PuInNa2Br6 in R3
functional: r2SCAN+U
mean Bader charge on sodium atoms: 0.88 e
mean Bader charge on indium atoms: 0.76 e
mean Bader charge on plutonium atoms: 1.95 e
mean Bader charge on bromine atoms: -0.75 e

EuAuCd in Pnma
functional: r2SCAN
mean Bader charge on europium atoms: 1.32 e
mean Bader charge on gold atoms: -1.27 e
mean Bader charge on cadmium atoms: -0.06 e